According to r2SCAN+rVV10, substitutional Ge on the Ga site in Zn2GaNO2 (space group Cmc2_1, No. 36) (1/6 substitution) has a ΔE_sub of 1.50 eV. At the DFT (r2SCAN) level, tin arsenide (space group P6_3/mmc, No. 194) shows a cell volume per atom of 24.2 Å^3/atom. According to hybrid DFT (HSE06), substitutional Nb on the Zr site in YZrN2 (space group R-3m, No. 166) (1/7 substitution) has a ΔE_sub of 1.67 eV. According to hybrid DFT (HSE06), the (001) surface of CaIn2Ir4Sn4 (space group I-42m) (14.5 Å film) has an E_vac − EF of 4.76 eV. At the DFT (r2SCAN) level, CdZn3Te4 (space group R3m) shows a cell volume per atom of 30.2 Å^3/atom. At the DFT (r2SCAN) level, the (0 0 1) NbGe surface (space group P2_13, No. 198) (15.3 Å thin film) shows an average nearest-neighbor distance of 2.633 Å, a z_max − z_min of the slab's atomic positions of 13.70 Å and a closest atom–atom distance of 2.606 Å. At the BEEF-vdW level, neutral antisite Pd on the Fe sublattice in FePt6Pd (space group P4/mmm, No. 123) (relative to the pure elements, supercell of 32 atoms) (remark: doubtful: it includes the strain energy of another functional's geometry) shows an energy of formation of 1.00 eV. According to PET-OMAD-S (machine-learned potential), Sr7CaRu4Ga4 (space group R3m, No. 160) has a bulk modulus B of 41 GPa.